First-principles data

| Formula | Space group | Case | Theory | Remark | Minimum optical phonon frequency ω<sub>min</sub> at the Γ point (imaginary modes negative) [1/cm] |
|---|---|---|---|---|---|
| AtCl<sub>3</sub> | Cmc2<sub>1</sub>, no. 36 | shear strain of +5.4% between the [100] and [001] directions | rVV10 | doubtful: it relaxed to a cell whose proportions differ from the given one's by over 8% | 38.53 |